Calculated properties

compound  system  method  remark  result
gaseous Hf(SH)  name: (sulfanyl)hafnium  G0W0@ωB97X-D3(BJ)//ωB97X-D3(BJ)  not checked against measurements  binding energy of the occupied level numbered 1 from the HOMO, degenerate sets counted once 6.6 eV; binding energy of the occupied level numbered 2 from the HOMO, degenerate sets counted once 6.8 eV; binding energy of the occupied level numbered 3 from the HOMO, degenerate sets counted once 7.4 eV; binding energy of the occupied level numbered 4 from the HOMO, degenerate sets counted once 10.1 eV; binding energy of the occupied level numbered 5 from the HOMO, degenerate sets counted once 11.2 eV; binding energy of the occupied level numbered 6 from the HOMO, degenerate sets counted once 13.9 eV
gaseous MoCp(CO)2  name: dicarbonyl(cyclopentadienyl)molybdenum  G0W0@ωB97X-D3(BJ)//ωB97X-D3(BJ)  not checked against measurements  binding energy of the occupied level numbered 1 from the HOMO, degenerate sets counted once 7.1 eV; binding energy of the occupied level numbered 2 from the HOMO, degenerate sets counted once 7.4 eV; binding energy of the occupied level numbered 3 from the HOMO, degenerate sets counted once 7.7 eV; binding energy of the occupied level numbered 4 from the HOMO, degenerate sets counted once 9.8 eV; binding energy of the occupied level numbered 5 from the HOMO, degenerate sets counted once 13.1 eV; binding energy of the occupied level numbered 6 from the HOMO, degenerate sets counted once 13.5 eV
gaseous GeF(NH2)3  name: triaminofluorogermane  G0W0@ωB97X-D3(BJ)//ωB97X-D3(BJ)  -  binding energy of the occupied level numbered 1 from the HOMO, degenerate sets counted once 10.5 eV; binding energy of the occupied level numbered 2 from the HOMO, degenerate sets counted once 13.6 eV; binding energy of the occupied level numbered 3 from the HOMO, degenerate sets counted once 14.7 eV; binding energy of the occupied level numbered 4 from the HOMO, degenerate sets counted once 15.1 eV; binding energy of the occupied level numbered 5 from the HOMO, degenerate sets counted once 17.0 eV; binding energy of the occupied level numbered 6 from the HOMO, degenerate sets counted once 18.6 eV
gaseous Hf(NEt2)2  name: bis(diethylamido)hafnium  G0W0@ωB97X-D3(BJ)//ωB97X-D3(BJ)  not checked against measurements  binding energy of the occupied level numbered 1 from the HOMO, degenerate sets counted once 5.9 eV; binding energy of the occupied level numbered 2 from the HOMO, degenerate sets counted once 8.2 eV; binding energy of the occupied level numbered 3 from the HOMO, degenerate sets counted once 8.5 eV; binding energy of the occupied level numbered 4 from the HOMO, degenerate sets counted once 10.6 eV; binding energy of the occupied level numbered 5 from the HOMO, degenerate sets counted once 11.1 eV; binding energy of the occupied level numbered 6 from the HOMO, degenerate sets counted once 12.2 eV
gaseous RuF2Cl2  name: dichlorodifluororuthenium  G0W0@ωB97X-D3(BJ)//ωB97X-D3(BJ)  not checked against measurements; a ground state's spin is unsure  binding energy of the occupied level numbered 1 from the HOMO, degenerate sets counted once 10.5 eV; binding energy of the occupied level numbered 2 from the HOMO, degenerate sets counted once 11.1 eV; binding energy of the occupied level numbered 3 from the HOMO, degenerate sets counted once 11.1 eV; binding energy of the occupied level numbered 4 from the HOMO, degenerate sets counted once 11.4 eV; binding energy of the occupied level numbered 5 from the HOMO, degenerate sets counted once 12.2 eV; binding energy of the occupied level numbered 6 from the HOMO, degenerate sets counted once 12.3 eV
gaseous AlHI2  name: hydridodiiodoaluminium  G0W0@ωB97X-D3(BJ)//ωB97X-D3(BJ)  -  binding energy of the occupied level numbered 1 from the HOMO, degenerate sets counted once 10.0 eV
gaseous IrCl3(OH)  name: trichloro(hydroxo)iridium  G0W0@ωB97X-D3(BJ)//ωB97X-D3(BJ)  not checked against measurements  binding energy of the occupied level numbered 1 from the HOMO, degenerate sets counted once 10.7 eV; binding energy of the occupied level numbered 2 from the HOMO, degenerate sets counted once 11.0 eV; binding energy of the occupied level numbered 3 from the HOMO, degenerate sets counted once 11.0 eV; binding energy of the occupied level numbered 4 from the HOMO, degenerate sets counted once 11.0 eV; binding energy of the occupied level numbered 5 from the HOMO, degenerate sets counted once 11.3 eV; binding energy of the occupied level numbered 6 from the HOMO, degenerate sets counted once 11.6 eV
gaseous Sn(SiH3)4  name: tetrakis(silyl)tin  G0W0@ωB97X-D3(BJ)//ωB97X-D3(BJ)  -  binding energy of the occupied level numbered 1 from the HOMO, degenerate sets counted once 9.6 eV
gaseous CoH2  name: cobalt dihydride  G0W0@ωB97X-D3(BJ)//ωB97X-D3(BJ)  not checked against measurements  binding energy of the occupied level numbered 1 from the HOMO, degenerate sets counted once 10.1 eV; binding energy of the occupied level numbered 2 from the HOMO, degenerate sets counted once 11.6 eV; binding energy of the occupied level numbered 3 from the HOMO, degenerate sets counted once 12.0 eV; binding energy of the occupied level numbered 4 from the HOMO, degenerate sets counted once 12.6 eV; binding energy of the occupied level numbered 5 from the HOMO, degenerate sets counted once 14.1 eV; binding energy of the occupied level numbered 6 from the HOMO, degenerate sets counted once 15.1 eV
gaseous Al(OH2)  name: aquaaluminium  G0W0@ωB97X-D3(BJ)//ωB97X-D3(BJ)  not checked against measurements; a structure keeps a stray imaginary mode  binding energy of the occupied level numbered 1 from the HOMO, degenerate sets counted once 5.2 eV; binding energy of the occupied level numbered 2 from the HOMO, degenerate sets counted once 8.7 eV; binding energy of the occupied level numbered 3 from the HOMO, degenerate sets counted once 9.7 eV; binding energy of the occupied level numbered 4 from the HOMO, degenerate sets counted once 14.3 eV; binding energy of the occupied level numbered 5 from the HOMO, degenerate sets counted once 17.2 eV; binding energy of the occupied level numbered 6 from the HOMO, degenerate sets counted once 20.7 eV
gaseous Sc(NH2)(NEtMe)2  name: amidobis(ethylmethylamido)scandium  G0W0@ωB97X-D3(BJ)//ωB97X-D3(BJ)  not checked against measurements  binding energy of the occupied level numbered 1 from the HOMO, degenerate sets counted once 7.8 eV; binding energy of the occupied level numbered 2 from the HOMO, degenerate sets counted once 8.0 eV; binding energy of the occupied level numbered 3 from the HOMO, degenerate sets counted once 8.9 eV; binding energy of the occupied level numbered 4 from the HOMO, degenerate sets counted once 10.4 eV; binding energy of the occupied level numbered 5 from the HOMO, degenerate sets counted once 10.6 eV; binding energy of the occupied level numbered 6 from the HOMO, degenerate sets counted once 11.9 eV
gaseous SnMe(OH)3  name: trihydroxo(methyl)tin  G0W0@ωB97X-D3(BJ)//ωB97X-D3(BJ)  -  binding energy of the occupied level numbered 1 from the HOMO, degenerate sets counted once 11.1 eV
gaseous WO2  name: tungsten dioxide  G0W0@ωB97X-D3(BJ)//ωB97X-D3(BJ)  not checked against measurements; spin-contaminated  binding energy of the occupied level numbered 1 from the HOMO, degenerate sets counted once 8.9 eV; binding energy of the occupied level numbered 2 from the HOMO, degenerate sets counted once 11.8 eV; binding energy of the occupied level numbered 3 from the HOMO, degenerate sets counted once 13.2 eV; binding energy of the occupied level numbered 4 from the HOMO, degenerate sets counted once 13.7 eV; binding energy of the occupied level numbered 5 from the HOMO, degenerate sets counted once 14.4 eV; binding energy of the occupied level numbered 6 from the HOMO, degenerate sets counted once 14.8 eV
gaseous Ir(acac)  name: (acetylacetonato)iridium  G0W0@ωB97X-D3(BJ)//ωB97X-D3(BJ)  not checked against measurements  binding energy of the occupied level numbered 1 from the HOMO, degenerate sets counted once 6.7 eV; binding energy of the occupied level numbered 2 from the HOMO, degenerate sets counted once 7.0 eV; binding energy of the occupied level numbered 3 from the HOMO, degenerate sets counted once 7.1 eV; binding energy of the occupied level numbered 4 from the HOMO, degenerate sets counted once 7.9 eV; binding energy of the occupied level numbered 5 from the HOMO, degenerate sets counted once 9.3 eV; binding energy of the occupied level numbered 6 from the HOMO, degenerate sets counted once 11.5 eV
gaseous SFCl  name: chlorofluorosulfur  G0W0@ωB97X-D3(BJ)//ωB97X-D3(BJ)  -  binding energy of the occupied level numbered 1 from the HOMO, degenerate sets counted once 9.9 eV; binding energy of the occupied level numbered 2 from the HOMO, degenerate sets counted once 13.0 eV; binding energy of the occupied level numbered 3 from the HOMO, degenerate sets counted once 13.6 eV; binding energy of the occupied level numbered 4 from the HOMO, degenerate sets counted once 14.0 eV; binding energy of the occupied level numbered 5 from the HOMO, degenerate sets counted once 17.0 eV; binding energy of the occupied level numbered 6 from the HOMO, degenerate sets counted once 17.1 eV
gaseous In(OEt)3  name: triethoxoindium  G0W0@ωB97X-D3(BJ)//ωB97X-D3(BJ)  -  binding energy of the occupied level numbered 1 from the HOMO, degenerate sets counted once 9.9 eV
gaseous W(vtms)(CO)4  name: tetracarbonyl(vinyltrimethylsilane)tungsten  G0W0@ωB97X-D3(BJ)//ωB97X-D3(BJ)  not checked against measurements  binding energy of the occupied level numbered 1 from the HOMO, degenerate sets counted once 7.3 eV; binding energy of the occupied level numbered 2 from the HOMO, degenerate sets counted once 7.6 eV; binding energy of the occupied level numbered 3 from the HOMO, degenerate sets counted once 8.0 eV; binding energy of the occupied level numbered 4 from the HOMO, degenerate sets counted once 10.5 eV; binding energy of the occupied level numbered 5 from the HOMO, degenerate sets counted once 11.4 eV; binding energy of the occupied level numbered 6 from the HOMO, degenerate sets counted once 12.0 eV
gaseous SnH3(SMe)  name: trihydrido(methanethiolato)tin  G0W0@ωB97X-D3(BJ)//ωB97X-D3(BJ)  -  binding energy of the occupied level numbered 1 from the HOMO, degenerate sets counted once 9.1 eV
gaseous In(OMe)3  name: trimethoxoindium  G0W0@ωB97X-D3(BJ)//ωB97X-D3(BJ)  -  binding energy of the occupied level numbered 1 from the HOMO, degenerate sets counted once 10.3 eV
gaseous FeCp  name: (cyclopentadienyl)iron  G0W0@ωB97X-D3(BJ)//ωB97X-D3(BJ)  not checked against measurements; a ground state's spin is unsure  binding energy of the occupied level numbered 1 from the HOMO, degenerate sets counted once 6.9 eV; binding energy of the occupied level numbered 2 from the HOMO, degenerate sets counted once 8.5 eV; binding energy of the occupied level numbered 3 from the HOMO, degenerate sets counted once 8.7 eV; binding energy of the occupied level numbered 4 from the HOMO, degenerate sets counted once 9.2 eV; binding energy of the occupied level numbered 5 from the HOMO, degenerate sets counted once 11.4 eV; binding energy of the occupied level numbered 6 from the HOMO, degenerate sets counted once 12.4 eV
gaseous Fe(OAc)2  name: bis(acetato)iron  G0W0@ωB97X-D3(BJ)//ωB97X-D3(BJ)  not checked against measurements  binding energy of the occupied level numbered 1 from the HOMO, degenerate sets counted once 8.8 eV; binding energy of the occupied level numbered 2 from the HOMO, degenerate sets counted once 10.4 eV; binding energy of the occupied level numbered 3 from the HOMO, degenerate sets counted once 11.1 eV; binding energy of the occupied level numbered 4 from the HOMO, degenerate sets counted once 11.2 eV; binding energy of the occupied level numbered 5 from the HOMO, degenerate sets counted once 11.3 eV; binding energy of the occupied level numbered 6 from the HOMO, degenerate sets counted once 11.4 eV
gaseous GaMe2(NC4H8)  name: dimethyl(pyrrolidino)gallium  G0W0@ωB97X-D3(BJ)//ωB97X-D3(BJ)  -  binding energy of the occupied level numbered 1 from the HOMO, degenerate sets counted once 8.1 eV
gaseous Mo(NtBu)(OH)  name: (tert-butylimido)(hydroxo)molybdenum  G0W0@ωB97X-D3(BJ)//ωB97X-D3(BJ)  not checked against measurements  binding energy of the occupied level numbered 1 from the HOMO, degenerate sets counted once 7.7 eV; binding energy of the occupied level numbered 2 from the HOMO, degenerate sets counted once 8.5 eV; binding energy of the occupied level numbered 3 from the HOMO, degenerate sets counted once 9.5 eV; binding energy of the occupied level numbered 4 from the HOMO, degenerate sets counted once 9.7 eV; binding energy of the occupied level numbered 5 from the HOMO, degenerate sets counted once 11.7 eV; binding energy of the occupied level numbered 6 from the HOMO, degenerate sets counted once 11.9 eV
gaseous ScI  name: scandium monoiodide  G0W0@ωB97X-D3(BJ)//ωB97X-D3(BJ)  not checked against measurements; a ground state's spin is unsure  binding energy of the occupied level numbered 1 from the HOMO, degenerate sets counted once 6.6 eV; binding energy of the occupied level numbered 2 from the HOMO, degenerate sets counted once 7.0 eV; binding energy of the occupied level numbered 3 from the HOMO, degenerate sets counted once 9.3 eV; binding energy of the occupied level numbered 4 from the HOMO, degenerate sets counted once 10.2 eV; binding energy of the occupied level numbered 5 from the HOMO, degenerate sets counted once 19.8 eV; binding energy of the occupied level numbered 6 from the HOMO, degenerate sets counted once 37.5 eV
gaseous Ga(NMe2)3  name: tris(dimethylamido)gallium  G0W0@ωB97X-D3(BJ)//ωB97X-D3(BJ)  -  binding energy of the occupied level numbered 1 from the HOMO, degenerate sets counted once 7.9 eV
gaseous SF5  name: sulfur pentafluoride  G0W0@ωB97X-D3(BJ)//ωB97X-D3(BJ)  not checked against measurements  binding energy of the occupied level numbered 1 from the HOMO, degenerate sets counted once 11.7 eV; binding energy of the occupied level numbered 2 from the HOMO, degenerate sets counted once 15.4 eV; binding energy of the occupied level numbered 3 from the HOMO, degenerate sets counted once 16.3 eV; binding energy of the occupied level numbered 4 from the HOMO, degenerate sets counted once 16.6 eV; binding energy of the occupied level numbered 5 from the HOMO, degenerate sets counted once 17.4 eV; binding energy of the occupied level numbered 6 from the HOMO, degenerate sets counted once 18.0 eV
gaseous ZnMe(GeH3)  name: (germyl)(methyl)zinc  G0W0@ωB97X-D3(BJ)//ωB97X-D3(BJ)  -  binding energy of the occupied level numbered 1 from the HOMO, degenerate sets counted once 9.2 eV
gaseous InMe(dmae)  name: (2-dimethylaminoethoxo)(methyl)indium  G0W0@ωB97X-D3(BJ)//ωB97X-D3(BJ)  not checked against measurements  binding energy of the occupied level numbered 1 from the HOMO, degenerate sets counted once 6.7 eV; binding energy of the occupied level numbered 2 from the HOMO, degenerate sets counted once 8.8 eV; binding energy of the occupied level numbered 3 from the HOMO, degenerate sets counted once 9.0 eV; binding energy of the occupied level numbered 4 from the HOMO, degenerate sets counted once 9.4 eV; binding energy of the occupied level numbered 5 from the HOMO, degenerate sets counted once 9.8 eV; binding energy of the occupied level numbered 6 from the HOMO, degenerate sets counted once 10.0 eV
gaseous Mg(OMe)  name: methoxomagnesium  G0W0@ωB97X-D3(BJ)//ωB97X-D3(BJ)  not checked against measurements  binding energy of the occupied level numbered 1 from the HOMO, degenerate sets counted once 7.6 eV; binding energy of the occupied level numbered 2 from the HOMO, degenerate sets counted once 9.5 eV; binding energy of the occupied level numbered 3 from the HOMO, degenerate sets counted once 14.6 eV; binding energy of the occupied level numbered 4 from the HOMO, degenerate sets counted once 14.6 eV; binding energy of the occupied level numbered 5 from the HOMO, degenerate sets counted once 21.2 eV; binding energy of the occupied level numbered 6 from the HOMO, degenerate sets counted once 29.1 eV
gaseous GaMe2(NCO)  name: (isocyanato)dimethylgallium  G0W0@ωB97X-D3(BJ)//ωB97X-D3(BJ)  -  binding energy of the occupied level numbered 1 from the HOMO, degenerate sets counted once 10.2 eV
gaseous HCNH  name: iminomethyl radical  G0W0@ωB97X-D3(BJ)//ωB97X-D3(BJ)  not checked against measurements  binding energy of the occupied level numbered 1 from the HOMO, degenerate sets counted once 8.9 eV; binding energy of the occupied level numbered 2 from the HOMO, degenerate sets counted once 12.9 eV; binding energy of the occupied level numbered 3 from the HOMO, degenerate sets counted once 13.1 eV; binding energy of the occupied level numbered 4 from the HOMO, degenerate sets counted once 14.5 eV; binding energy of the occupied level numbered 5 from the HOMO, degenerate sets counted once 16.5 eV; binding energy of the occupied level numbered 6 from the HOMO, degenerate sets counted once 17.1 eV
gaseous Mn2(CO)10  name: dimanganese decacarbonyl  G0W0@ωB97X-D3(BJ)//ωB97X-D3(BJ)  not checked against measurements  binding energy of the occupied level numbered 1 from the HOMO, degenerate sets counted once 7.9 eV; binding energy of the occupied level numbered 2 from the HOMO, degenerate sets counted once 8.3 eV; binding energy of the occupied level numbered 3 from the HOMO, degenerate sets counted once 9.1 eV; binding energy of the occupied level numbered 4 from the HOMO, degenerate sets counted once 14.0 eV; binding energy of the occupied level numbered 5 from the HOMO, degenerate sets counted once 14.6 eV; binding energy of the occupied level numbered 6 from the HOMO, degenerate sets counted once 14.8 eV